Calculated properties

According to PET-OMat-S+D3(BJ) (machine-learned potential), BiAsS₂I₂ (No. 26) has a max. Γ phonon freq. (computed cell) of 350.5 cm-1.

According to PBEsol, the (11-20) surface of CoFe (R-3m) (8.7 Å film) has a magnetic moment per atom of 2.18 μ_B/atom.

According to PBE, Ru_Fe in Ni₂Fe (No. 139) (1 out of 9) has an a-axis length of 2.520 Å, a length of lattice vector c of 10.66 Å, an average bond length at the dopant site (12 nearest neighbors) of 2.532 Å and a per-atom volume change ΔV/V0 of 0.800 %.

At the LDA level, Zr3Se2S4 (P-1) shows a calculated bandgap of 0.53 eV.

According to LDA, TiTaSi₂ (100) (No. 65) (10.5 Å thick) has an E_vac − EF of 4.31 eV.

At the optB88-vdW level, cotunnite-type SrH₂ (001) (No. 62) (14.4 Å thick) shows a calculated bandgap of 3.17 eV.

At the PBE level, a substitutional vanadium impurity at the Hf site in Hf₂Li₆O₇ (No. 15) (1 out of 4) shows an a-axis length of 10.33 Å, a lattice parameter b of 5.905 Å, a length of lattice vector c of 10.02 Å, an average bond length at the dopant site (6 nearest neighbors) of 1.992 Å and a per-atom volume change ΔV/V0 of -3.686 %.

At the optB88-vdW level, neutral Asᵢ in Ca₂AsH (No. 123) (32-site supercell) (remark: doubtful: the moment doesn't fit the electron count, so bands are partly filled on this k-mesh) shows a total spin magnetic moment of the cell of 0.622 μ_B and a maximum site-projected spin moment of 0.182 μ_B.

At the r2SCAN+D3(BJ) level, a neutral Te-on-Se antisite in WSeTe (P63mc) (24-atom cell, from the pure elements) shows a formation energy E_f of 0.77 eV.

At the PBE level, Si₉C (No. 160) shows a DOS near EF (about ±0.4 eV) of 0.062 states/eV per atom.

At the RPBE level, NbC (0001) (No. 194) (6.7 Å thick) shows a DOS near EF (about ±0.2 eV) of 0.323 states/eV per atom.

At the PBE0@PBE level, rutile GeO₂ (001) (5.8 Å thick) shows an IP of 9.95 eV.